DFT results

formula; space group; method; density of states within about 0.4 eV of the Fermi energy [states/eV per atom]
Sc2Ni2S7; Fd-3m; rev-vdW-DF2; 0.373